Simulation summary

compound & space group & case & theory & result \\
\hline
Pb$_{3}$In$_{3}$Ir$_{4}$ & P2/m, #10 & (1+1) SL & PET-OMAD-S (machine-learned potential) & formation energy from the elements 0.12 eV atom⁻¹ \\
USbAsO$_{6}$ & C2/m, #12 & (2+2) SL & r2SCAN+D3(BJ) & directionally averaged hole effective mass (harmonic mean) 1.417 m0 \\